Computed values

formula & space group & case & method & remark & result \\
\hline
cubic Al$_{8}$SbAs$_{7}$ & F$\bar{4}$3m, no. 216 & hydrogen interstitial, ordered phase of the alloy & HSE06 & a lower state may be missing & transition level above valence band (+1/-1) 0.67 eV; transition level below conduction band (+1/-1) 0.99 eV \\
Si & - & zinc–fluorine defect pair (Zn$_\text{Si}$–F$_\text{i}$), lowest-energy structure taken separately for each charge & HSE06 & the spin is unsure & transition level above valence band (+1/0) 0.06 eV; pressure coefficient of the transition level's height above the valence band (+1/0) -5 meV/GPa; pressure coefficient of the transition level's depth below the conduction band (+1/0) -13 meV/GPa \\
trigonal LiNbO$_{3}$ & - & yttrium atom occupying a niobium lattice site & HSE06 & the host's gap is unsure & transition level above valence band (0/-2) 1.53 eV; transition level below conduction band (0/-2) 3.60 eV \\
4H-SiC & P63mc & P on Si's site next to a vacancy of Si, in its lowest form at each charge & HSE06 & not checked against measurements & transition level above valence band (-1/-2) 2.36 eV; pressure coefficient of the transition level's height above the valence band (-1/-2) 7 meV/GPa; pressure coefficient of the transition level's depth below the conduction band (-1/-2) -5 meV/GPa \\
cubic GaAl$_{3}$P$_{4}$ & P$\bar{4}$3m, no. 215 & silver interstitial, ordered phase of the alloy & DD-RSH-CAM & a lower state may be missing; less sure for a partly filled d or f shell; this method missed its lab check & transition level above valence band (+1/-1) 2.14 eV; transition level below conduction band (+1/-1) 0.32 eV \\
cubic Dy$_{2}$O$_{3}$ & Ia$\bar{3}$, no. 206 & boron atom occupying an oxygen lattice site & G₀W₀@r2SCAN + r2SCAN relaxation energies & an unsure finite-size correction; a charge may not be stable; the host's gap may be too narrow; not converged with the cell's size; not checked against measurements; 4f levels left out & transition level above valence band (+4/+3) 2.69 eV \\
wurtzite BeO & P6$_{3}$mc, no. 186 & oxygen vacancy, μ$_{tot}$(q = +1) = 1 μB, μ$_{tot}$(q = 0) = 0 μB & DD-r2SCAN & - & transition level above valence band (+1/0) 5.45 eV; transition level below conduction band (+1/0) 6.27 eV \\
monoclinic HfO$_{2}$ & P2$_{1}$/c, no. 14 & hydrogen–oxygen defect pair (H$_\text{i}$–O$_\text{i}$), net magnetization 1 μB (q = -2), 0 μB (q = -3), metastable geometry for q = -2 & HSE06 & one charge is never the lowest (negative U); the pair isn't bound at some charges & transition level above valence band (-2/-3) 2.83 eV; transition level below conduction band (-2/-3) 2.89 eV \\
alpha-quartz SiO$_{2}$ & - & boron–germanium defect pair (B$_\text{Si}$–Ge$_\text{Si}$), net magnetization 2 μB (q = +1), 1 μB (q = 0), metastable geometry for q = 0 & HSE06 & - & transition level above valence band (+1/0) 0.33 eV; transition level below conduction band (+1/0) 7.49 eV \\
rhombohedral LaAlO3 & R-3c & interstitial Ta & HSE06 & a lower state may be missing; the guest may have taken a host atom's site; spin-orbit coupling matters here, and is left out; less sure for a partly filled d or f shell; r2SCAN misplaces the host's 4f levels; an unsure finite-size correction; the host's gap may be too narrow; this method missed its lab check & transition level above valence band (+5/+4) 3.26 eV; transition level below conduction band (+5/+4) 2.22 eV \\
cubic MgZn$_{3}$Se$_{4}$ & P$\bar{4}$3m, no. 215 & rhenium atom occupying a magnesium lattice site, ordered phase of the alloy & HSE06 & spin-orbit coupling matters here, and is left out; less sure for a partly filled d or f shell; the host's gap may be too narrow & transition level above valence band (+2/+1) 0.70 eV; transition level below conduction band (+2/+1) 1.94 eV; transition level above valence band (+1/0) 1.66 eV; transition level below conduction band (+1/0) 0.98 eV \\
luzonite Ga3AlAs4 & P-43m & Cu on Al's site, an ordered alloy & HSE06 & less sure for a partly filled d or f shell; this method missed its lab check & transition level above valence band (0/-1) 0.27 eV; transition level below conduction band (0/-1) 1.40 eV; transition level above valence band (-1/-2) 0.72 eV; transition level below conduction band (-1/-2) 0.95 eV \\